Computed values

compound, space group, case, functional, remark, shortest wavelength at which a waveguide's dispersion is anomalous [nm]
B22P3S4, P-3m1, -, "MPB, on r2SCAN with the gap of HSE06", -, 505
2H-molybdenum(IV) sulfide, No. 194, -, r2SCAN+D4 with the gap of HSE06, the shortest wavelength that was tried, 938
orthorhombic MgBe₇Te₈, No. 36, -, "MPB, on r2SCAN+rVV10 with the gap of HSE06", -, 637
ilmenite-type zinc tin trioxide, No. 148, -, "MPB, on r2SCAN with the gap of HSE06", -, 643
rhombohedral SrCdSeS, No. 160, -, "MPB, on r2SCAN with the gap of HSE06", -, 703
Be5Si2N6, C2, -, "MPB, on r2SCAN with the gap of HSE06", -, 473
trigonal Sr₃Ca₂YAlSn₅O₁₈, No. 143, -, "MPB, on r2SCAN with the gap of HSE06", -, 622
Lu2O3, Ia-3, gap: G0W0, "MPB, on r2SCAN with the gap of G0W0@r2SCAN", -, 531
monoclinic BaB₆O₁₀, No. 4, -, "MPB, on r2SCAN with the gap of HSE06", -, 467
triclinic SiB₆As, No. 2, -, "MPB, on r2SCAN+rVV10 with the gap of HSE06", -, 547
Hf2SnO6, P42/mnm, -, "MPB, on r2SCAN with the gap of HSE06", -, 545
AlTaSiO6, P42nm, -, "MPB, on r2SCAN with the gap of HSE06", -, 570
Li8TaNb7O24, R3, -, "MPB, on r2SCAN with the gap of HSE06", -, 622
monoclinic Ca₂Hf₂TiSn₃O₁₄, No. 9, -, "MPB, on r2SCAN with the gap of HSE06", -, 599
orthorhombic calcium titanium oxide, -, -, "MPB, on r2SCAN with the gap of HSE06", -, 693
hexagonal tungsten(IV) selenide, No. 194, -, "MPB, on r2SCAN with the gap of HSE06", the shortest wavelength that was tried, 1136
scheelite lutetium orthoniobate, -, -, "MPB, on r2SCAN with the gap of HSE06", -, 547
rhombohedral NaCuS, No. 160, -, "MPB, on r2SCAN with the gap of HSE06", -, 1302
triclinic Sc₁₁Nb₃O₂₄, No. 1, -, "MPB, on r2SCAN with the gap of HSE06", -, 591
trigonal AgAlP₂S₆, No. 163, -, "MPB, on r2SCAN with the gap of HSE06", -, 644
monoclinic Ac₂ScAlO₆, No. 12, -, "MPB, on r2SCAN with the gap of HSE06", -, 523
monoclinic BeSiB₂S₆, No. 5, -, "MPB, on r2SCAN+rVV10 with the gap of HSE06", -, 604
orthorhombic zinc(II) sulfide, No. 62, -, r2SCAN+D4 with the gap of HSE06, -, 670